Formula	Space group	Case	Theory	Remark	Result
TaFe6Ge6	P6/mmm	-	r2SCAN meta-GGA	-	maximum local moment m_max 2.50 μB; spontaneous magnetization 0.00 T; abs((N_↑ − N_↓)/(N_↑ + N_↓)) at EF 0.00 %; ferromagnetic stabilization energy relative to the lowest competing magnetic order -32 meV per magnetic atom
Hf3Bi	#86	-	Meep, on r2SCAN	-	image contrast of the mask's dense lines 94.9 %; best focus (BF) difference between two pitches on the photomask 6.0 nm
Si3As4O12	#220	-	r2SCAN+rVV10	-	net magnetization 0.00 μB/atom
CuAu2TaTe4	#144	-	r2SCAN's bands fitted to HSE06's (with spin-orbit coupling)	-	band gap used in the calculation (HSE06 with spin-orbit coupling) 1.65 eV
ZnGaAsS	#160	-	r2SCAN+rVV10	-	compression modulus 76 GPa
Sc2Os3Ge	#194	element: Ge	a learned potential, harmonic, on a structure that the potential relaxed and DFT didn't	-	wavenumber of the lowest-lying q = 0 optical phonon computed with an ML potential (negative for an unstable mode) 63 cm-1; highest Γ-point phonon frequency without LO-TO splitting (machine-learning potential) 292 cm-1; minimum phonon frequency over cell-doubling q-points with a machine-learned interatomic potential (negative values denote imaginary frequencies) 42 cm-1; most negative phonon frequency (MLIP, 0 if no imaginary modes) 0 cm-1; highest phonon frequency from a machine-learned interatomic potential 292 cm-1; average vibrational frequency calculated with a machine-learned force field 154 cm-1
Ba2CoB6O12	#148	-	r2SCAN+U	the magnetic order is undecided	net magnetization 0.14 μB/atom
CsYMnS3	#63	-	HSE06 hybrid DFT	-	calculated band gap 3.13 eV
La2BiTh2SbO2NH	#25	-	r2SCAN meta-GGA	-	mean atomic volume 21.6 Å^3/atom
NiPd(BO3)2	#148	-	r2SCAN+U	-	shear modulus μ 97 GPa; modulus of elasticity in tension 247 GPa
Li63Al8N8	P3m1	-	r2SCAN meta-GGA	-	mean atomic volume 18.7 Å^3/atom
Sn5S	#51	-	r2SCAN+rVV10	-	density 5.10 g/cm³; energy of cohesion 3.45 eV per atom; DOS(EF) 0.033 per eV per atom
NiCu3	#221	-	linear response in r2SCAN	-	electron-phonon coupling strength 0.10
VMoN2	#187	(10-10) facet	r2SCAN meta-GGA	-	surface energy σ 2.42 J m⁻²
Sr2La2PtZnPb2	#115	-	r2SCAN meta-GGA	-	net magnetization 0.00 μB/atom
Ga6GeAs4TeSe4	#1	-	r2SCAN meta-GGA	-	formation energy from the elements -0.47 eV per atom
Bi2NiO6	#60	-	r2SCAN meta-GGA	-	compression modulus 151 GPa
ZrMo8O26	#2	-	r2SCAN meta-GGA	-	formation energy from the elements -2.19 eV per atom
ordered Ga1.5Al0.5O3	#146	carriers: electrons	full matrix elements in PBEsol, on HSE06's bands	-	mobility of electrons from a full-matrix-element calculation 330 cm2/V·s
FeNiSi4	#123	-	isotropic Eliashberg theory in r2SCAN	-	superconducting transition temperature from isotropic Eliashberg theory 0.8 K
Sr2Pb	#62	-	r2SCAN meta-GGA	-	compression modulus 26 GPa
AuAlS2	#122	-	r2SCAN meta-GGA	-	mean atomic volume 20.8 Å^3/atom
Be7SiN6	#21	-	r2SCAN meta-GGA	-	mean atomic volume 7.1 Å^3/atom
NpNbO5	C2/m	-	r2SCAN meta-GGA	-	calculated band gap 1.36 eV
Pb2CdS3	#164	carriers: both	HSE06 with spin-orbit coupling where it matters, at 300 K	-	conduction-band DOS effective mass from HSE06 0.80 m0; HSE06 hole DOS mass 0.43 m0
MgAu2O3	P6322	(11-20) surface	r2SCAN meta-GGA	-	WF 6.00 eV
Ag3PbGe2Si2P6	#42	-	HSE06 hybrid DFT	-	calculated band gap 0.84 eV
MgCu4As2	R-3m	-	r2SCAN meta-GGA	-	net magnetization 0.00 μB/atom
NaLa2FeO6	#14	-	r2SCAN+U	-	compression modulus 109 GPa
Hf6TaN8	#225	-	r2SCAN meta-GGA	-	Allen-Dynes logarithmic average frequency ωln calculated with the r2SCAN functional 21.6 meV; r2SCAN London penetration depth λL in the clean limit 51 nm; coherence length ξ of the defect-free superconductor calculated with the r2SCAN functional 46 nm; relative spread of the superconducting gap Δk across the Fermi surface in r2SCAN 27 %; λ⟨ω²⟩ (r2SCAN) 1201 meV²
CuSbTe2	#62	-	r2SCAN+rVV10	-	net magnetization 0.00 μB/atom
ZrTe2Br5	#12	-	HSE06 hybrid DFT	-	calculated direct band gap 1.54 eV